Computed values

| Crystal | Symmetry | Case | Functional | Remark | Calculated E$_{g}$ [eV] |
|---|---|---|---|---|---|
| magnesium zinc chloride MgZn$_{2}$Cl$_{6}$ | C2/m | - | r2SCAN+rVV10 | - | 5.1 |
| VCuAl intermetallic | P4/nmm | - | HISS | - | 0.0 |
| W$_{3}$TiSe$_{4}$Te$_{4}$ | Pmm2 | - | HSEsol | - | 0.0 |
| Nb$_{11}$Os intermetallic | Immm | at 3 GPa | DFT (PBEsol) | - | 0.0 |
| Ca$_{8}$SnGeP$_{2}$ | I4/mmm | - | HSEsol | - | 0.0 |
| lithium ruthenium bromide LiRuBr$_{6}$ | R$\bar{3}$ | - | MS2 | not the ground state | 0.0 |
| CsLi2Sb | Pmmn | - | hybrid DFT (HSE06) | - | 1.4 |
| NiCdGa intermetallic | Amm2 | - | hybrid DFT (HSE06) | - | 0.0 |
| tin silicide SnSi$_{3}$ | Cm | +1.5% biaxial strain in the (001) plane | mBJ | - | 0.9 |
| cesium yttrium thallium sulfide CsY$_{2}$TlS$_{4}$ | P$\bar{6}$m2 | - | hybrid DFT (HSE06) | - | 2.7 |
| Sr3S2Te | P-3m1 | - | SOGGA11-X | - | 4.0 |
| In$_{4}$BSb$_{5}$ | R3m | - | WC | - | 0.0 |